Within r2SCAN, Pt at the Σ11 (113)[1-10] symmetric tilt grain boundary of fcc Ir (substituting for Ir 1.3 Å from the boundary plane, one solute atom per 0.86 nm²) (remark: this method missed its lab check) is found to have a segregation energy relative to a substitutional site in bulk Ir (negative = favorable segregation) of -0.11 eV.